DFT results

Within BEEF-vdW, Ta10Ge5Si [I422] is found to have a near-Fermi-level density of states (DOS, window half-width ≈ 0.4 eV) of 0.399 states/eV per atom.